Simulation summary

rev-vdW-DF2 run on NF₃/Ir(111), clean surface, molecular adsorbate, areal density 0.98 nm⁻² (remark: at best metastable, as a reacted form is lower in r2SCAN+rVV10) finished: shortest N_ads–Ir_surf bond distance = 1.98 angstrom